DFT results

monoclinic hafnium oxide, scandium at the hafnium position adjacent to tin at the hafnium position, charge 0, spin 1/2, about C1 symmetry, nucleus: O with 2 Hf at 2.02 to 2.10 Å and 1 Sc at 2.05 Å, 2.76 Å from the atom with the most spin | HSE06 | p-projected spin magnetization within the atom's PAW sphere 0.027 electrons